At the HISS level, interstitial H near the interfaces of SiO₂ on 4H-SiC(0001) and (000-1) (3.1 Å into the amorphous SiO2 from interface 2, the C face, (000-1), of 4H-SiC against SiO2, bonded to 1 O at charge +1, bonded to 1 O at charge -1) (remark: one site in one model; shallow levels aren't counted; its rebonding leaves an atom further out short of a bond; the H stays a proton, with its electrons on the stack's own atoms) shows a favored charge state with the Fermi energy at the 4H-SiC VBM of 1 e and a stable charge state at the CBM of 4H-SiC of -1 e.